Simulation summary

According to r²SCAN, Rb$_{2}$GaI$_{6}$O$_{18}$ in R$\bar{3}$ has a magnetisation of 0.023 T and a spin polarisation at Fermi level of -29 %. At the r²SCAN level, Ta11O2 in P1 shows a resistivity times mean free path along worst axis of 42.3 ×10⁻¹⁶ Ω m². According to r2SCAN+rVV10, Ba2Sn3Sb6 in Pnma has an energy of formation of -0.53 eV per atom. According to r²SCAN, Cs2AuIF8 in Immm has an energy above hull of 21 meV/atom, a cohesive energy of 3.10 eV/atom, a density of 5.23 g/cm³ and a formation energy with spin-orbit coupling of -2.025 eV/atom. At the r2SCAN+U level, Ba2MoF8 in C2/m shows a density of 4.31 g/cm³. According to r²SCAN, marcasite-type NiSe$_{2}$ has a mean Bader basin volume (Ni) of 11.4 Å³ and a mean Bader basin volume (Se) of 22.3 Å³. According to HSE06, Zr$_{2}$Sc$_{4}$S$_{9}$ in P$\bar{3}$c1 has a computed band gap of 0.21 eV. At the r²SCAN level, ZnLaPO in P4/nmm shows an electrons per atom (filled shells, La 5d) of 1.4, a band centre from the valence band top (filled shells, La 5d) of -3.81 eV, an electrons per atom (filled shells, La 4f) of 0.2, a band centre from the valence band top (filled shells, La 4f) of -2.82 eV, an electrons per atom (filled shells, Zn 3d) of 10 and a band centre from the valence band top (filled shells, Zn 3d) of -7.24 eV. At the r2SCAN shifted to the HSE06 gap level, SnCu$_{3}$Fr$_{2}$F$_{12}$ in R$\bar{3}$m shows an onset of direct absorption at 1 per μm of 5.04 eV, a computed onset above band gap of 0.38 eV, an onset of direct absorption at 10 per μm of 5.70 eV, a direct absorption at 589 nm of 0.00 per μm and an efficiency of an ideal solar cell 0.5 μm thick by direct absorption of 0.0 %. At the r²SCAN level, AlGa$_{2}$Rh$_{3}$ in P4/mmm shows a shear modulus of 89.2 GPa, a Young's modulus of 235 GPa, a Poisson ratio of 0.32, a density of 9.81 g/cm³, a hydrostatic bulk modulus of 214 GPa and a universal anisotropy index of 0.07. At the r²SCAN level, Ni$_{6}$FeW$_{2}$ in C2/m shows a plasma frequency of 2.29 eV, a rms Fermi velocity of 1.63 ×10⁵ m/s, a resistivity times mean free path of 17.0 ×10⁻¹⁶ Ω m², a lowest plasma frequency of 1.99 eV, a highest plasma frequency of 2.57 eV and a resistivity times mean free path along best axis of 13.4 ×10⁻¹⁶ Ω m². At the r²SCAN level, GaPt$_{6}$Zr in P4/mmm (remark: metallic, and in good metals electrons carry most of the heat) shows a bulk over shear modulus of 2.85, a longitudinal sound speed of 4.43 km/s, a transverse sound speed of 2.17 km/s, a mean sound speed of 2.43 km/s, a Debye temperature of 290 K and a minimum lattice thermal conductivity of 0.78 W/(m K).